First-principles data

We ran DFT-r2SCAN on an O atom (bonded to 1 In, 2 Ga and 1 Zn; 2.97 Å from the defect) at an O vacancy (charge +2; the missing O was bonded to 1 In, 1 Ga and 2 Zn; nearest metals Zn at 2.0 Å, Ga at 2.1 Å, Zn at 2.1 Å, In at 2.9 Å and Zn at 3.1 Å) in low-density amorphous structure of InGaZnO4 at 4.75 grams per cubic centimetre (remark: such values missed their lab check; a learned potential made the glass) and found that its C_Q(¹⁷O) is -3.65 MHz and its electric-field-gradient (EFG) asymmetry η is 0.62. When the reaction SiH4 → SiH3* + H* on bare Ge(100) in the p(2×2) buckled-dimer reconstruction (supercell area 1.28 nm², p_gas = 10 Pa) is calculated with transition-state theory on rev-vdW-DF2//r2SCAN+rVV10 (remark: this method missed its lab check on sticking probabilities; a lower path may exist; the product can fall back, so it assumes a further step that takes 1 s), the log10(r_net / s⁻¹) per site at 150 °C, competing reactions neglected is -2.6, the log10(r_net / s⁻¹) per site at 250 °C, competing reactions neglected is -1.7, the log10(r_net / s⁻¹) per site at 350 °C, competing reactions neglected is -1.5 and the log10(r_net / s⁻¹) per site at 450 °C, competing reactions neglected is -2.5. We ran CCSD(T)//ωB97X-D3(BJ) on the gas-phase dissociative ionization e⁻ + MoO2Cl(OEt) → MoO2Cl + OEt⁺ (rearranged) + 2 e⁻ (remark: not checked against measurements; some of this molecule's thresholds have a large triples correction) and found that its thermodynamic threshold (T = 0 K) is 10.59 eV. When polar orthorhombic (Pca21) HfO2 with Si on 6.25% of the cation sites ((001) film at -1% biaxial strain, one quasi-random Hf30Si2O64 cell, single domain, axis 1 the long one and 3 along the polarization as counted from fluorite) is calculated with r2SCAN+rVV10 (remark: not checked against measurements), the effective piezoelectric coefficient d33,f of a clamped film along the film normal is -3.90 pm/V. We ran ωB97M-V//r2SCAN+rVV10 on the reaction Hf(CO)* + 4 Cl* → Hf vacancy + HfCl4(CO)(g) at a top Hf atom (originally bonded to 4 O and 3 Cl) on Cl-terminated m-HfO2(-111) (9.2 Cl nm⁻²) (1.31 nm² supercell) (remark: not checked against measurements; includes the strain of a crowded layer; may include a rearrangement of the surface) and found that its desorption energy of the etching product is 1.82 eV. We ran PBEsol ΔSCF on r2SCAN+rVV10 geometries on a surface Y atom (bonded to 4 O and 2 F; 0.9 Å below the surface's top heavy atom) of fluorinated bixbyite Y2O3(111) surface (9.3 F/nm²) (remark: its lab check passed, but had no case like this; one of several forms of this termination; its calibration, in a metal, may not carry over; less sure for a transition metal in a compound) and found that its Y 3d5/2 XPS binding energy on the vacuum scale with single-line experimental calibration is 161.82 eV. When an N atom (in CH5GaN; bonded to 2 H and Ga; accepting 2 H bonds from N, donating an H bond to N) of the adsorbed product of the step N-GaMe2* + NH3 → N-GaMe(NH2)* + CH4 (earlier: GaMe3 binds at N-H and loses Me as CH4) on β-Si3N4(0001) surface with 6.0 NH2 and 6.0 NH groups per nm² (adsorbed at an areal density of 0.67/nm²) is calculated with r2SCAN+rVV10 (remark: the product may have lower forms), the shortest N-H bond distance is 1.01 Å, the longest N–H bond is 1.02 Å, the N–Ga bond length is 1.88 Å, the shortest accepted hydrogen-bond distance r(H···A) with N as donor is 1.99 Å, the H···acceptor distance of the hydrogen bond donated to N is 1.95 Å and the z − z(top heavy atom of the adsorbate-free surface) is 0.8 Å. When the fragmentation of surface-bound MoO2(HCl)NCl into surface-bound MoO2NCl and HCl on the (001) face of beta-Mo2N terminated by molybdenum and nitrogen is calculated with optB88-vdW//rev-vdW-DF2 (remark: the same calculation in rev-vdW-DF2 missed its lab check; only an estimate, as no saddle converged), the reaction barrier measured from the adsorbed reactant is 0.21 eV. We ran RPBE//rev-vdW-DF2 on the reaction CO* → C* + O* on Al/Ni-terminated NiAl(110) precovered with 4.3 CO per nm² (supercell area of 0.94 nm²) and found that its reaction barrier measured from the adsorbed reactant is 2.07 eV, its Ea of the reverse step, with the products adsorbed apart as the reference is 1.94 eV, its TS energy vs. gas-phase reactant is 1.27 eV and its ETS(covered) − ETS(clean), both relative to the gas phase is 0.16 eV. We ran PBE0-D3(BJ)//ωB97X-D3(BJ) on the gas-phase ion-pair formation e⁻ + GeF4(SMe2) → GeF3(SMe2)⁺ + F⁻ + e⁻ (remark: not checked against measurements) and found that its thermodynamic threshold (T = 0 K) is 8.43 eV. We ran rev-vdW-DF2 on the reaction Rh(CH3C(O)CHC(CH2)O)(acac)2* → Rh(acac)2* + CH3C(O)CHC(CH2)O* on Rh(211) (acac: acetylacetonate) (remark: this method puts whole depositions too far uphill) and found that its reaction energy at infinite separation of the adsorbed species is -0.77 eV. We ran DFT-HSE06 on an O vacancy near where Al2O3 meets the (0001) face of 4H-SiC (4.8 Å inside the a-Al2O3 layer, measured from interface 1 with the Si-face (0001) of 4H-SiC, site bonded to 4 Al atoms) (remark: one site in one model; shallow levels aren't counted; a lower structure may be missing) and found that its trap charge state in equilibrium with EF at Ev of 4H-SiC is 2 e and its stable charge q for a Fermi energy at the 4H-SiC conduction-band edge is 0.00 e. When substitutional Bi in silicon (most stable configuration of each charge state) is calculated with DFT-HSE06, the ΔEf (q = +1, EF = E_VBM) at a hydrostatic volume change ΔV/V0 = -1.5% is 143 meV, the ΔEf (q = +1, EF = E_VBM) at a hydrostatic volume change ΔV/V0 = +1.5% is -138 meV, the change in defect formation energy at -2% biaxial strain in the (001) plane for charge state +1, with the Fermi level at the VBM is 332 meV, the change in defect formation energy at +2% biaxial strain in the (001) plane for charge state +1, with the Fermi level at the VBM is -66 meV, the formation energy change ΔE_form at the VBM for defect charge +1 (uniaxial stress ∥ [110], -1% strain) is 129 meV and the formation energy change ΔE_form at the VBM for defect charge +1 (uniaxial stress ∥ [110], +1% strain) is -16 meV. We ran HSE06 (partly with r2SCAN force constants) + T-matrix and Boltzmann transport on Mo at the B position in zincblende boron phosphide (q = +1, 2 unpaired spins, without phonon-carrier scattering) (remark: the same calculation in r2SCAN missed its lab check on dopants that give free carriers; leaves out scattering by the defect's spin or reorientation; from a small supercell, whose images affect the defect strongly) and found that its defect concentration for a 10% reduction in lattice thermal conductivity at 300 K is 1.4e+18 cm⁻³ and its defect concentration for a 50% reduction in lattice thermal conductivity at 300 K is 2.2e+19 cm⁻³. When Nb2AlC MAX phase in No. 194 is calculated with r2SCAN + SOC + Boltzmann transport (remark: the same calculation in r2SCAN missed its lab check), the phonon-limited electrical resistivity along a at 673 K is 31.6 μΩ cm, the ρph along the c axis at 673 K is 166 μΩ cm and the ρph,avg at 673 K (average over directions) is 43.2 μΩ cm. When a Zn atom (neighbours O at 1.85, 1.86 and 1.98 Å; nearest metal Zn at 2.73 Å; 2.29 Å from the defect) at an O vacancy (charge +1; the missing O was bonded to 1 Ga and 2 Zn; nearest metals Zn at 1.7 Å, Ga at 1.7 Å, Zn at 2.3 Å, Zn at 2.6 Å and Ga at 3.3 Å) in amorphous phase of In-Ga-Zn-O with 1:3:6 cation stoichiometry is calculated with DFT-r2SCAN (remark: not checked against measurements; a learned potential made the glass; the isotropic part lacks core polarization; this form is never the stable one in HSE06), the ⁶⁷Zn Fermi contact coupling constant is -7.4 MHz, the smallest-magnitude principal value of the ⁶⁷Zn hyperfine tensor is -6.5 MHz, the ⁶⁷Zn hyperfine coupling Ayy (intermediate-magnitude principal value) is -6.9 MHz and the principal ⁶⁷Zn hyperfine coupling constant of largest magnitude is -8.7 MHz.